Calculations on a neutral vacant Mg site (6-fold site) in Mg2Ti3O8 (No. 186) (26-atom supercell, referenced to the pure elements) with MACE-MPA-0 (machine-learned potential) yield an E_f of 8.19 eV.
Calculations on neutral antisite C on the N sublattice in TiW2CN2 (No. 187) (24-atom supercell, referenced to the pure elements) with DFT (r2SCAN) yield an E_f of 1.61 eV.
Calculations on a neutral vacant Hf site (next to 6 N) in Hf4CN3 (No. 166) (32-atom supercell, referenced to the pure elements) with SCAN (remark: doubtful: it includes the strain energy of another functional's geometry) yield an E_f of 2.24 eV.
With DFT (LDA), we obtain for a neutral vacant S site in a sheet of ZrS2 (supercell size: 36 atoms, chemical potential limit: Zr-rich) an E_f of 0.50 eV.
With DFT-PBEsol, we obtain for a neutral vacant N site (site 1 of 8) in ordered In0.125Ga0.125Al0.75N (No. 6) (32-atom supercell, referenced to the pure elements) an E_f of 4.51 eV.
Calculations on a neutral P interstitial in Ga4PAs3 (Amm2) (32-atom cell, from the pure elements) with DFT-PBE (remark: doubtful: it includes the strain energy of another functional's geometry) yield an E_f of 3.53 eV.
With SevenNet-0 (machine-learned potential), we obtain for a neutral vacant O site (6-fold site) in Sr2RuNbO6 (No. 87) (30-atom supercell, referenced to the pure elements) an E_f of 4.39 eV.
With DFT-PBEsol, we obtain for a neutral vacant Sb site (site 1 of 2) in ordered AlAs0.5Sb0.5 (No. 21) (24-atom supercell, referenced to the pure elements) an E_f of 3.24 eV.
Calculations on a neutral vacant Pd site (site 2 of 2) in PdSeS (No. 14) (24-atom supercell, referenced to the pure elements) with DFT (LDA) (remark: doubtful: it includes the strain energy of another functional's geometry) yield an E_f of 1.68 eV.
With DFT-PBE, we obtain for a neutral vacant O site (site 3 of 4) in ordered Ta0.5Nb0.5PO5 (No. 99) (28-atom supercell, referenced to the pure elements) an E_f of 6.66 eV.
With DFT-PBEsol, we obtain for a neutral H vacancy in Fe3AlH (Pm-3m) (40-atom cell, from the pure elements) an E_f of 0.21 eV.
With DFT (LDA), we obtain for a neutral Mo vacancy in VMoN2 (P63/mmc) (32-atom cell, from the pure elements) an E_f of 2.88 eV.